reaction TiCpCl3* + H* → TiCl3* + CpH* on Si-terminated TiSi(210) (axes b < c < a)
functional: rev-vdW-DF2
remark: this method puts whole depositions too far uphill
energy of reaction with all species adsorbed separately: 0.32 eV

pentatitanium trisilicide [P6<sub>3</sub>/mcm, hexagonal], Au on the Ti site (Au<sub>Ti</sub>), the lowest of the inequivalent sites
functional: optB86b-vdW on r²SCAN geometries
remark: not checked against measurements
Au impurity formation energy, referenced to bulk Au and bulk Ti: 1.23 eV